Ag₂PbThBr₈ (silver lead thorium bromide) (P-1, triclinic) was studied in r2SCAN+rVV10, where its V_zz(Ag) equals -9.53 ×10²¹ V/m², its EFG asymmetry (Ag) equals 0.45, its V_zz(Pb) equals -19.4 ×10²¹ V/m², its EFG asymmetry (Pb) equals 0.61, its V_zz(Th) equals 15.8 ×10²¹ V/m² and its EFG asymmetry (Th) equals 0.78.
Within r2SCAN+rVV10 shifted to the HSE06 gap, tetrasulfur dinitride (P4₂nm, tetragonal) is found to have a theoretical E_onset − E_g of 0.20 eV, a direct-transition absorption onset at α = 10 × 10⁴ cm⁻¹ of 2.42 eV, a direct-transition absorption coefficient α(589 nm) of 0.00 per μm and an ideal PCE at 0.5 μm absorber thickness (direct transitions only) of 14.6 %.
Within r2SCAN, FePt₉Ga₂ intermetallic (P4/mmm, tetragonal) is found to have a N(E_F) including spin-orbit coupling of 0.68 per eV per atom.
BaAg₂ZnGa intermetallic (Imm2, orthorhombic) was studied in r2SCAN, where its unscreened Drude plasma frequency ħω_p equals 4.57 eV, its minimum unscreened plasma energy over polarizations equals 3.56 eV, its lowest plasmon energy equals 9.61 eV, its −Re(ε)/Im(ε) at a wavelength of 633 nm equals 0.64, its solar absorptance at zero transmittance equals 31 % and its luminous transmittance T_lum for a 10 nm thin film equals 28 %.
Within r2SCAN, Y₆Co₂Sb (yttrium cobalt antimonide) (Immm, orthorhombic) is found to have a mean net atomic charge of Y from Bader analysis of 1.09 e, a mean net atomic charge of Co from Bader analysis of -2.19 e and a mean net atomic charge of Sb from Bader analysis of -2.19 e.
Within r2SCAN+rVV10, AsO₄Sb (P2₁/m, monoclinic) is found to have a number of 4p electrons per arsenic atom in filled states of 1.2, a mean energy of the filled arsenic 4p states measured from the valence band edge of -5.31 eV, a number of 2p electrons per oxygen atom in filled states of 5.0 and a mean energy of the filled oxygen 2p states measured from the valence band edge of -3.13 eV.
Within r2SCAN, Sc2Rh5GaB2 (P4/mbm) is found to have an unscreened Drude plasma frequency ħω_p of 2.57 eV, a minimum unscreened plasma energy over polarizations of 2.11 eV, a lowest plasmon energy of 13.64 eV, a solar absorptance at zero transmittance of 48 %, a luminous transmittance T_lum for a 10 nm thin film of 24 % and a spectral width of the indefinite-permittivity range of 0.00 eV.
RbBiHgF₆ (rubidium bismuth mercury fluoride) (P312, trigonal) was studied in r2SCAN, where its magnitude of the Bi quadrupole coupling constant equals 111 MHz, its highest pure quadrupole resonance frequency of bismuth equals 18.5 MHz, its V_zz(F) equals 6.16 ×10²¹ V/m² and its EFG asymmetry (F) equals 0.79.